## Nb₅Se₄(110)/KLaTe₂(101̄4) stack
r²SCAN+rVV10 with HSE06 band edges results
remark: this method failed a lab check: a barrier's change between two metals on one substrate
n-type Schottky barrier height: 0.81 eV
p-type Schottky barrier height: 1.15 eV

## bismuth selenide (0001)/monoclinic HZO(001) [ferroelectric hafnia (100)] interface
r²SCAN+rVV10 results
W_sep: 0.35 J/m^2
shortest interfacial contact distance: 3.02 Å
interface dipole potential step ΔV: -0.56 eV

## Zr₂Rh/diamond(111) contact
r²SCAN with HSE06 band edges results
remark: this method failed its lab check
n-type Schottky barrier height: 4.05 eV
p-type Schottky barrier height: 1.24 eV

## a-SiO₂/calcium interface
r²SCAN with HSE06 band edges results
remark: a learned potential made the glass; doubtful
p-type Schottky barrier height: 6.214 eV

## AuSn₄(010)/hafnium diboride (101̄1) interface
r²SCAN+rVV10 results
W_sep: 1.89 J/m^2
shortest interfacial contact distance: 2.33 Å
contact potential difference Φ(AuSn₄) − Φ(HfB₂): -0.06 eV

## hexagonal niobium nitride (101̄0)/lanthanum oxybromide (001) interface
r²SCAN+rVV10 results
remark: this method failed a lab check: work of separation
W_sep: 0.34 J/m^2

## MgPd(111)/vanadium diboride (101̄1) interface
r²SCAN+rVV10 results
W_sep: 2.66 J/m^2
shortest interfacial contact distance: 2.12 Å
contact potential difference Φ(MgPd) − Φ(VB₂): -0.33 eV

## a-CaHfO₃/silicon interface
dielectric-dependent PBE0 results
remark: a learned potential made the glass; this method failed its lab check
computed E_g,ins: 5.943 eV